Calculated properties

Q: What does r²SCAN with spin–orbit coupling + a Boltzmann size-effect model give for NiAs-type platinum monobismuthide (P6₃/mmc) (single-crystalline, specularity parameter p = 0, average over crystal orientations) (remark: not checked against measurements; its bulk resistivity comes from a calculation that missed its lab check)?
A: The square-wire resistivity at 295 K and 5 nm linewidth is 37.8 uOhm cm, the square-wire resistivity at 295 K and 10 nm linewidth is 26.5 uOhm cm, the square-wire resistivity at 295 K and 20 nm linewidth is 20.9 uOhm cm and the square-wire resistivity at 295 K and 50 nm linewidth is 17.7 uOhm cm.

Task: estimate the r²SCAN + a Boltzmann size-effect model result for half-Heusler MgAuSn ((110)-oriented single crystal, current in the (110) plane at 90° to [11̄0], completely diffuse boundary scattering at the surfaces) (remark: not checked against measurements; its bulk resistivity comes from a calculation that missed its lab check).
Answer: square-wire resistivity at 295 K and 5 nm linewidth 28.9 uOhm cm, square-wire resistivity at 295 K and 10 nm linewidth 18.5 uOhm cm and square-wire resistivity at 295 K and 20 nm linewidth 13.0 uOhm cm

Q: What does r²SCAN + a Boltzmann size-effect model give for C15 ZrMo2 (Fd-3m) ((110) top surface, current in that plane and perpendicular to [1-10], single crystal with fully diffuse surfaces) (remark: not checked against measurements; its bulk resistivity comes from a calculation that missed its lab check)?
A: The square-wire resistivity at 295 K and 5 nm linewidth is 39.0 uOhm cm, the square-wire resistivity at 295 K and 10 nm linewidth is 25.8 uOhm cm and the square-wire resistivity at 295 K and 20 nm linewidth is 19.1 uOhm cm.

Q: What does r²SCAN + a Boltzmann size-effect model give for 6R-calcium disilicide (single-crystalline, (0001) top surface, I ∥ [112̄0], specularity parameter p = 0 at all surfaces) (remark: not checked against measurements; its bulk resistivity comes from a calculation that missed its lab check)?
A: The square-wire resistivity at 295 K and 5 nm linewidth is 79.0 uOhm cm, the square-wire resistivity at 295 K and 10 nm linewidth is 55.1 uOhm cm and the square-wire resistivity at 295 K and 20 nm linewidth is 41.7 uOhm cm.

Task: estimate the r²SCAN + a Boltzmann size-effect model result for fcc copper (single-crystalline, (110) top surface, I ∥ [11̄0], specularity parameter p = 0 at all surfaces) (remark: not checked against measurements).
Answer: square-wire resistivity at 295 K and 5 nm linewidth 10.8 uOhm cm, square-wire resistivity at 295 K and 10 nm linewidth 6.51 uOhm cm and square-wire resistivity at 295 K and 20 nm linewidth 4.23 uOhm cm

Q: What does r²SCAN + a Boltzmann size-effect model give for YNi₄B (P6/mmm) (single-crystalline, (101̄1) top surface, I ∥ [1̄21̄0], specularity parameter p = 0 at all surfaces) (remark: not checked against measurements; its bulk resistivity comes from a calculation that missed its lab check)?
A: The square-wire resistivity at 295 K and 5 nm linewidth is 68.2 uOhm cm, the square-wire resistivity at 295 K and 10 nm linewidth is 48.9 uOhm cm and the square-wire resistivity at 295 K and 20 nm linewidth is 38.7 uOhm cm.

Q: What does r²SCAN + a Boltzmann size-effect model give for Li2AgIn (F-43m) ((110) top surface, current in that plane and perpendicular to [1-10], single crystal with fully diffuse surfaces) (remark: not checked against measurements; its bulk resistivity comes from a calculation that missed its lab check)?
A: The square-wire resistivity at 295 K and 5 nm linewidth is 27.1 uOhm cm, the square-wire resistivity at 295 K and 10 nm linewidth is 17.5 uOhm cm and the square-wire resistivity at 295 K and 20 nm linewidth is 12.5 uOhm cm.

Task: estimate the r²SCAN + a Boltzmann size-effect model result for CaNi2Si2 (I4/mmm) ((100) top surface, current along [010], single crystal with fully diffuse surfaces) (remark: not checked against measurements; its bulk resistivity comes from a calculation that missed its lab check).
Answer: square-wire resistivity at 295 K and 5 nm linewidth 30.0 uOhm cm, square-wire resistivity at 295 K and 10 nm linewidth 21.8 uOhm cm and square-wire resistivity at 295 K and 20 nm linewidth 17.6 uOhm cm

Q: What does r²SCAN + a Boltzmann size-effect model give for alpha-tungsten ((111)-oriented single crystal, current in the (111) plane at 90° to [101̄], completely diffuse boundary scattering at the surfaces) (remark: not checked against measurements)?
A: The square-wire resistivity at 295 K and 5 nm linewidth is 21.7 uOhm cm, the square-wire resistivity at 295 K and 10 nm linewidth is 13.2 uOhm cm and the square-wire resistivity at 295 K and 20 nm linewidth is 8.95 uOhm cm.

Q: What does r²SCAN + a Boltzmann size-effect model give for ScRu2 (P63/mmc) ((11-20) top surface, current along [0001], single crystal with fully diffuse surfaces) (remark: not checked against measurements; its bulk resistivity comes from a calculation that missed its lab check)?
A: The square-wire resistivity at 295 K and 5 nm linewidth is 53.8 uOhm cm, the square-wire resistivity at 295 K and 10 nm linewidth is 49.3 uOhm cm and the square-wire resistivity at 295 K and 20 nm linewidth is 47.0 uOhm cm.

Q: What does r²SCAN + a Boltzmann size-effect model give for Cu₂Al₃ (P3̄m1) (single-crystalline, (101̄0) top surface, I ∥ [1̄21̄0], specularity parameter p = 0 at all surfaces) (remark: not checked against measurements; its bulk resistivity comes from a calculation that missed its lab check)?
A: The square-wire resistivity at 295 K and 5 nm linewidth is 35.4 uOhm cm, the square-wire resistivity at 295 K and 10 nm linewidth is 20.7 uOhm cm and the square-wire resistivity at 295 K and 20 nm linewidth is 13.2 uOhm cm.

Task: estimate the r²SCAN + a Boltzmann size-effect model result for body-centered cubic niobium ((001)-oriented single crystal, current in the (001) plane at 90° to [100], completely diffuse boundary scattering at the surfaces) (remark: not checked against measurements; the phonons aren't converged).
Answer: square-wire resistivity at 295 K and 5 nm linewidth 28.6 uOhm cm, square-wire resistivity at 295 K and 10 nm linewidth 23.9 uOhm cm and square-wire resistivity at 295 K and 20 nm linewidth 21.6 uOhm cm

Task: estimate the r²SCAN + a Boltzmann size-effect model result for Al₂NiSc (Cmcm) ((001)-oriented single crystal, current in the (001) plane at 90° to [100], completely diffuse boundary scattering at the surfaces) (remark: not checked against measurements; its bulk resistivity comes from a calculation that missed its lab check).
Answer: square-wire resistivity at 295 K and 5 nm linewidth 39.2 uOhm cm, square-wire resistivity at 295 K and 10 nm linewidth 30.8 uOhm cm and square-wire resistivity at 295 K and 20 nm linewidth 26.1 uOhm cm

Task: estimate the r²SCAN + a Boltzmann size-effect model result for B19 MoIr (single-crystalline, specularity parameter p = 0, average over crystal orientations) (remark: not checked against measurements; its bulk resistivity comes from a calculation that missed its lab check; the phonons aren't converged).
Answer: square-wire resistivity at 295 K and 5 nm linewidth 25.8 uOhm cm, square-wire resistivity at 295 K and 10 nm linewidth 18.4 uOhm cm, square-wire resistivity at 295 K and 20 nm linewidth 14.7 uOhm cm and square-wire resistivity at 295 K and 50 nm linewidth 12.6 uOhm cm

Q: What does r²SCAN + a Boltzmann size-effect model give for PdAl (P213) ((111) top surface, current in that plane and perpendicular to [10-1], single crystal with fully diffuse surfaces) (remark: not checked against measurements; its bulk resistivity comes from a calculation that missed its lab check; leaves out conduction by topological surface states)?
A: The square-wire resistivity at 295 K and 5 nm linewidth is 48.2 uOhm cm, the square-wire resistivity at 295 K and 10 nm linewidth is 30.6 uOhm cm and the square-wire resistivity at 295 K and 20 nm linewidth is 21.6 uOhm cm.

Q: What does r²SCAN + a Boltzmann size-effect model give for delta-AuSn (P6₃/mmc) ((101̄0)-oriented single crystal, current in the (101̄0) plane at 90° to [1̄21̄0], completely diffuse boundary scattering at the surfaces) (remark: not checked against measurements; its bulk resistivity comes from a calculation that missed its lab check)?
A: The square-wire resistivity at 295 K and 5 nm linewidth is 45.5 uOhm cm, the square-wire resistivity at 295 K and 10 nm linewidth is 29.3 uOhm cm and the square-wire resistivity at 295 K and 20 nm linewidth is 21.0 uOhm cm.